With rev-vdW-DF2, we obtain for the band of the bend of OH bonded to Si (2 modes per cell) at the reacting site after the step O-MoCl4* + H2O → O-MoCl3(OH)* + HCl (earlier: MoCl5 binds at O-H and loses Cl as HCl) on α-cristobalite SiO2(101) surface with 4.9 single silanol groups per nm² (1.6 nm² cell) (remark: not checked against measurements; the product may have lower forms) an absolute IR intensity A per cell (E-field perpendicular to the surface) of 120 km/mol.

Calculations on the band of the twist of GeH2 bonded to two Si (mixed with the wag of GeH2 bonded to two Si; one mode per cell) at the reacting site before the step Cl* + H* → HCl(g) (with one atom from each of two neighbouring top atoms that aren't dimerised (SiH-Cl and GeH-H); each site atom also has an outer H) on Si (001) (2×1 phase, H-capped elsewhere) (2.4 nm² cell) with r2SCAN+rVV10 (remark: not checked against measurements; this method's intensities are noisy on Si and Ge, and weak ones by twofold or more) yield an absolute IR intensity A per cell (E-field perpendicular to the surface) of 0.0 km/mol.